DFT results

Crystal & Space group & System & Theory & Remark & ¹⁷O isotropic hyperfine coupling constant [MHz] & Axial component of the ¹⁷O hyperfine tensor, (A∥ − A_iso)/2 [MHz] & ¹⁷O quadrupolar coupling constant C_Q [MHz] & Voronoi atomic spin population ρ [electrons] \\
\hline
α-quartz SiO2 & P3221 & F on O's site next to F on O's site, charge +1, spin 1/2, about C1 symmetry, nucleus: O with 2 Si at 1.60 to 1.63 Å, 1.6 Å from the atom with the most spin & DD-PBE0 on HSE06 geometries & this charge is never the stable one & -48.3 & -4.94 & -5.96 & 0.031 \\
monoclinic HfO2 & P21/c & As on Hf's site, charge -2, spin 1/2, about C1 symmetry, nucleus: O with 3 Hf at 2.04 to 2.14 Å, 2.86 Å from the atom with the most spin & DD-PBE0 on HSE06 geometries & this charge is never the stable one & -13.5 & -1.42 & 0.88 & 0.016 \\